Simulation summary

Cd₂Zn₄S₅Te [P3] by AM05 → calculated E_g^dir 1.746 eV
GeCl₃ [R3̄], at 2 gigapascals by HSE06+D3 → calculated E_g^dir 5.014 eV, median photon energy hν for optical transitions 10.34 eV
C₅H₅ClIN [P2₁/m], uniaxial strain ε = -0.75% along [001] by GW (G₀W₀@r²SCAN) → calculated E_g^dir 4.703 eV
Zn2Si2P3Sb [C2], on the lattice of Zn2Si2As3Sb by mTASK → calculated E_g^dir 1.999 eV
AuZnI₃ [C2/m] by evGW0@r²SCAN (remark: doubtful: the cell's symmetry or starting geometry may have kept it from a lower structure) → calculated E_g^dir 2.158 eV, median photon energy hν for optical transitions 6.571 eV
Ga₃Al₂P₄As [R3m], +1.5% biaxial (0001) strain at constant perpendicular cell length by DFT (r2SCAN) → calculated E_g^dir 1.689 eV
ilmenite-type ZnTiO₃ [R3̄], +3% biaxial (0001) strain at constant perpendicular cell length by hybrid DFT (HSE06) → calculated E_g^dir 4.759 eV, total energy per atom referenced to zero strain 26.99 meV per atom, mean in-plane normal stress in the tension-positive convention 13.78 GPa; vs lab value: unstrained ZnTiO3 (R-3): band gap = 3.1 eV
Cs₂Hg₂Br₂I₃Cl [Pm], +1.6% uniaxial deformation along [001], cell otherwise fixed by evGW0@r²SCAN (remark: doubtful: the cell may not be fully relaxed) → calculated E_g^dir 4.272 eV